HSE06@PBE run on GeAsSe, neutral germanium vacancy (site 2 of 2) in a sheet, 24-atom supercell finished: calculated largest Eg near the Fermi energy = 1.365 eV, calculated energy gap between occupied and unoccupied states = 1.365 eV
PBEsol+D3(BJ) run on Ga2AlP2As (P3m1), Mg substituting for Al, 1 in 4 finished: calculated largest Eg near the Fermi energy = 1.130 eV, calculated energy gap between occupied and unoccupied states = 0.000 eV